DFT results

[WC] CuLaO3 (R-3c, no. 167), Mo_{Cu}, 1 in every 8 substituted: average DOS within approximately ±0.4 eV of the Fermi level = 0.271 states/eV per atom